{"compound": "H on P's site in free-standing monolayer phosphorene", "method": "HSE06", "remark": "such sites, shapes and spins missed their lab check", "total spin magnetization for charge state 0 [μB]": 0.0, "separation between the H atom and its closest neighbour, P, for q = 0 [Å]": 1.42, "Bader charge on H (q = 0) [e]": -0.47, "total spin magnetization for charge state -1 [μB]": 1, "separation between the H atom and its closest neighbour, P, for q = -1 [Å]": 1.42, "Bader charge on H (q = -1) [e]": -0.45}
{"compound": "near-interfacial nitrogen vacancy in the Al₂O₃/GaN(0001) system", "system": "3.5 Å into the GaN from interface 2, the N face, (000-1), of GaN against Al2O3, at a site bonded to 4 Ga", "method": "HSE06", "remark": "one site in one model", "total spin magnetisation in charge state +2 [μB]": 1, "shortest Ga–Ga internuclear distance across the vacancy with defect charge q = +2 [Å]": 3.44, "maximum Hirshfeld spin moment on a single atom (Ga), charge state +2 [μB]": 0.17}
{"compound": "K adatom on free-standing monolayer 2H-MoTe₂", "method": "HSE06", "remark": "may be a broken-symmetry spin state; such sites, shapes and spins missed their lab check", "total spin magnetization for charge state 0 [μB]": 1}
{"compound": "an O vacancy near the interface of Hf0.5Zr0.5O2/SiO2 on Si(001)", "system": "4.7 Å into the amorphous Hf0.5Zr0.5O2 from interface 3, the second interface of SiO2 with Hf0.5Zr0.5O2, at a site bonded to 2 Hf + 1 Zr", "method": "HSE06", "remark": "one site in one model", "total spin magnetisation in charge state 0 [μB]": 0.00, "shortest Hf–Zr separation across the vacancy, charge state 0 [Å]": 3.57}